{"formula": "anti-ThCr2Si2-type La2BiO2", "case": "substitutional Sr on the Bi site (Sr(Bi)), 1 of 5 replaced", "xc": "HSE06", "substitution energy E_sub [eV]": 1.11}
{"formula": "α-NbPd3", "case": "substitutional Ag on the Pd site (Ag(Pd)) (site 1 of 2), 1 of 27 replaced", "xc": "r2SCAN+D3(BJ)-ATM", "substitution energy E_sub [eV]": 0.99}
{"formula": "CuGa3As2Se2", "sg": "P-4m2", "case": "S substituting for As, 1 in 8", "xc": "r²SCAN", "substitution energy E_sub [eV]": 0.49}
{"formula": "stannite Cu2HgSiTe4", "case": "substitutional Mo on the Si site (Mo(Si)), 1 of 5 replaced", "xc": "SevenNet-l3i5 (machine-learned potential)", "substitution energy E_sub [eV]": 1.59}
{"formula": "Ba2AgB2O6", "sg": "C2/m", "case": "Si substituting for B, 1 in 6", "xc": "r2SCAN+SOC", "remark": "doubtful: it includes the strain energy of another functional's geometry", "substitution energy E_sub [eV]": -0.18}
{"formula": "CsCl-type TiCo", "case": "substitutional Mo on the Ti site (Mo(Ti)), 1 of 16 replaced", "xc": "PBEsol", "substitution energy E_sub [eV]": 1.22}
{"formula": "In2PSb", "sg": "Pm", "case": "Pb substituting for In (site 4 of 6), 1 in 12", "xc": "mBEEF", "remark": "doubtful: it includes the strain energy of another functional's geometry", "substitution energy E_sub [eV]": 1.12}
{"formula": "monoclinic Cd5HgSe6", "sg": "Cm", "case": "substitutional I on the Se site (I(Se)) (site 4 of 6), 1 of 18 replaced", "xc": "r²SCAN", "substitution energy E_sub [eV]": 0.92}
{"formula": "In4Ga3AlSb8", "sg": "Cm", "case": "Cd substituting for Ga (site 2 of 3), 1 in 6", "xc": "HSE06", "substitution energy E_sub [eV]": 0.67}
{"formula": "monoclinic tungsten monoboride", "sg": "C2/c", "case": "substitutional In on the W site (In(W)), 1 of 14 replaced", "xc": "r²SCAN", "substitution energy E_sub [eV]": 4.01}
{"formula": "monoclinic Ba6IrO2", "sg": "C2/m", "case": "substitutional Ca on the Ba site (Ca(Ba)) (next to 3 O), 1 of 18 replaced", "xc": "r²SCAN", "substitution energy E_sub [eV]": -0.01}
{"formula": "fluorite-type PtSn2", "sg": "Fm-3m", "case": "substitutional Ta on the Sn site (Ta(Sn)), 1 of 16 replaced", "xc": "r²SCAN", "remark": "doubtful", "substitution energy E_sub [eV]": 0.30}
{"formula": "monoclinic Cs2CaCd2O4", "sg": "C2/m", "case": "substitutional F on the O site (F(O)) (6-fold site), 1 of 12 replaced", "xc": "HSE06", "remark": "doubtful: it includes the strain energy of another functional's geometry", "substitution energy E_sub [eV]": -1.07}
{"formula": "orthorhombic indium(II) sulfide", "sg": "Pnnm", "case": "substitutional Y on the In site (Y(In)), 1 of 16 replaced", "xc": "r²SCAN", "substitution energy E_sub [eV]": -2.22}
{"formula": "Pd3PtGe2", "sg": "C2/c", "case": "Bi substituting for Ge, 1 in 8", "xc": "PBEsol", "substitution energy E_sub [eV]": 1.14}
{"formula": "cubic UNi4Zn", "sg": "F-43m", "case": "substitutional In on the Zn site (In(Zn)), 1 of 4 replaced", "xc": "MS-PBEl", "remark": "doubtful: it includes the strain energy of another functional's geometry", "substitution energy E_sub [eV]": 0.34}
{"formula": "monoclinic Ca2Cu3Ga2", "sg": "C2/m", "case": "substitutional Li on the Ga site (Li(Ga)), 1 of 8 replaced", "xc": "r²SCAN", "substitution energy E_sub [eV]": 1.07}
{"formula": "tetragonal hafnium germanate", "sg": "P-42_1m", "case": "substitutional Si on the Ge site (Si(Ge)), 1 of 4 replaced", "xc": "PBEsol", "substitution energy E_sub [eV]": -2.64}
{"formula": "LaCuIn", "sg": "P31m", "case": "Zn substituting for In, 1 in 9", "xc": "BEEF-vdW", "substitution energy E_sub [eV]": 0.37}
{"formula": "In4NP3", "sg": "Amm2", "case": "Ge substituting for In (next to 4 P), 1 in 16", "xc": "PBEsol", "substitution energy E_sub [eV]": -0.49}
{"formula": "tetragonal Hf4PdGa", "sg": "P4/mcc", "case": "substitutional Ni on the Pd site (Ni(Pd)), 1 of 4 replaced", "xc": "MACE-MPA-0 (machine-learned potential)", "substitution energy E_sub [eV]": 0.37}
{"formula": "tetragonal Tl4PbTe3", "sg": "I4/mcm", "case": "substitutional Sb on the Te site (Sb(Te)) (8-fold site), 1 of 12 replaced", "xc": "PET-OMat-S (machine-learned potential)", "substitution energy E_sub [eV]": 1.14}
{"formula": "WRuNi2", "sg": "I-4m2", "case": "Au substituting for Ru, 1 in 8", "xc": "PBEsol", "substitution energy E_sub [eV]": 0.40}
{"formula": "RuI3", "sg": "P63/mcm", "case": "Co substituting for Ru, 1 in 6", "xc": "GAM", "remark": "doubtful: it includes the strain energy of another functional's geometry", "substitution energy E_sub [eV]": 0.10}